DFT (PBEsol) run on Ti7VSi8 (space group Pmmm), Hf substituting for Ti (site 5 of 5), 7.14% Hf finished: density of states within about 0.4 eV of the Fermi level = 0.637 states/eV per atom